DFT results

* C14H8Cl2 in P-1: r2SCAN + SOC valence-band spin splitting Δv 0.00 meV, coefficient α of the SOC-induced valence-band spin splitting 0.00 eV Å, SOC-induced conduction-band spin splitting 0.00 meV, spin-splitting parameter α of the conduction band 0.00 eV Å
* aluminum iridium chloride (AlIrCl6) in C2: r2SCAN + SOC valence-band spin splitting Δv 8 meV, coefficient α of the SOC-induced valence-band spin splitting 0.09 eV Å, SOC-induced conduction-band spin splitting 11 meV
* CsIF8 in P4/nmm: r2SCAN + SOC valence-band spin splitting Δv 0.00 meV, coefficient α of the SOC-induced valence-band spin splitting 0.00 eV Å, SOC-induced conduction-band spin splitting 0.00 meV, spin-splitting parameter α of the conduction band 0.00 eV Å
* C8H6FKO3 in P21/c: r2SCAN + SOC valence-band spin splitting Δv 0.00 meV, coefficient α of the SOC-induced valence-band spin splitting 0.00 eV Å, SOC-induced conduction-band spin splitting 0.00 meV, spin-splitting parameter α of the conduction band 0.00 eV Å